Simulation summary

| Crystal | Space group | System | Functional | Electronic density of states near the Fermi level (within about 0.4 eV) [states/eV per atom] |
|---|---|---|---|---|
| C15 TiCo2 | Fd-3m | Hf incorporated on the Co sublattice (Hf_Co), on 1 of 16 sublattice sites | DFT (PBEsol) | 1.395 |